[r2SCAN ΔSCF on r2SCAN+rVV10 geometries] clean Si0.5Ge0.5(100)-p(2×2) with buckled dimers, Al atom (bonded to 2 C and Cl, and to Ge of the surface) of intact adsorbed AlMe2Cl, at a coverage of 0.82/nm² (remark: not checked against measurements; one random arrangement of the alloy; at best metastable, as a reacted form is lower): ΔBE(Al 2p3/2) vs. Al bonded to 2 C and Cl in AlMe2Cl(g) = -2.50 eV, initial-state component of the Al 2p3/2 core-level binding energy shift, referenced to Al bonded to 2 C and Cl in isolated gas-phase AlMe2Cl = -0.11 eV, relaxation part of the Al 2p3/2 core-level binding-energy shift relative to Al with 2 C and Cl neighbors in isolated gas-phase (CH3)2AlCl = -2.39 eV
[RPBE ΔSCF on r2SCAN+rVV10 geometries] bare Co(0001), Al atom (bonded to 3 Cl, and to Co of the surface) of intact adsorbed AlCl3, coverage 1.19 per nm² (remark: not checked against measurements; at best metastable, as a reacted form is lower): shift in Al 2p3/2 core ionisation energy (binding energy plus adsorbate-free surface work function) relative to aluminum attached to 3 Cl in AlCl3 gas = -3.81 eV
[HSE06 ΔSCF on r2SCAN+rVV10 geometries] chlorinated α-Al2O3(0001), with 5.1 terminal Cl and 5.1 bridging OH per nm², surface Al atom (bonded to 3 O, and to N of the adsorbate; 2.2 Å below the adsorbate-free surface's top heavy atom) beside the adsorbed product of the step O-H* + Zr(NMe2)4 → O-Zr(NMe2)3* + HNMe2, at a coverage of 0.73/nm² (remark: its lab check passed, but had no case like this; the product may have lower forms): XPS chemical shift of Al 2p3/2 from the substrate component = -0.24 eV
[PBEsol ΔSCF on r2SCAN+rVV10 geometries] hydroxylated anatase TiO2(001) slab with 4.7 terminally bound OH per nm² of surface, Al atom (bonded to 3 C, and to O of the surface) of intact adsorbed AlMe3, at a coverage of 0.78/nm² (remark: not checked against measurements; the real surface's full reconstruction is left out; at best metastable, as a reacted form is lower): Al 2p3/2 chemical shift referenced to Al bonded to 3 C in trimethylaluminum (TMA) vapor = -2.01 eV
[HSE06 ΔSCF on r2SCAN+rVV10 geometries] AlN(0001) with 3/4 ML of F (1 ML = one per top-layer Al atom), surface Al atom (bonded to 3 N, and to O of the adsorbate; 1.9 Å below the adsorbate-free surface's top heavy atom; one of 2 alike) beside intact adsorbed acetic acid, at a coverage of 1.00/nm² (remark: its lab check passed, but had no case like this; the slab has an unscreened polarization field; the slab's own field lowers the top's lines by roughly 0.55 eV against the substrate's; a bond of the surface opens): XPS chemical shift of Al 2p3/2 from the substrate component = 0.45 eV
[HSE06 ΔSCF on r2SCAN+rVV10 geometries] bare wurtzite ZnO(10-10), Al atom (in C2H6Al; bonded to 2 C, and to 2 O of the surface) of the adsorbed product of the step AlMe3 → AlMe2* + Me*, coverage 0.75 per nm² (remark: not checked against measurements; the product may have lower forms): Al 2p3/2 chemical shift referenced to Al bonded to 3 C in trimethylaluminum (TMA) vapor = -0.78 eV
[r2SCAN ΔSCF on r2SCAN+rVV10 geometries] bare Cu(111) surface, Al atom (bonded to O and 2 C, and to 2 Cu of the surface) of intact adsorbed AlMe2(OiPr), at a coverage of 0.67/nm² (remark: not checked against measurements): core-level Al 2p3/2 binding-energy shift (relative to Al bonded to O and 2 C in gaseous AlMe2(OiPr), after adding the adsorbate-free surface's work function) = -2.29 eV, initial-state part of the Al 2p3/2 shift (relative to Al bonded to O and 2 C in gaseous AlMe2(OiPr), after adding the adsorbate-free surface's work function) = 0.47 eV, final-state (screening) part of the Al 2p3/2 shift (relative to Al bonded to O and 2 C in gaseous AlMe2(OiPr), after adding the adsorbate-free surface's work function) = -2.76 eV
[r2SCAN ΔSCF on r2SCAN+rVV10 geometries] bare Mo(110) surface, Al atom (bonded to 3 N, and to 3 Mo of the surface) of intact adsorbed Al(NMe2)3, at a coverage of 0.89/nm² (remark: not checked against measurements): core-level Al 2p3/2 binding-energy shift (relative to Al bonded to 3 N in gaseous Al(NMe2)3, after adding the adsorbate-free surface's work function) = -0.61 eV, initial-state part of the Al 2p3/2 shift (relative to Al bonded to 3 N in gaseous Al(NMe2)3, after adding the adsorbate-free surface's work function) = 1.95 eV, final-state (screening) part of the Al 2p3/2 shift (relative to Al bonded to 3 N in gaseous Al(NMe2)3, after adding the adsorbate-free surface's work function) = -2.56 eV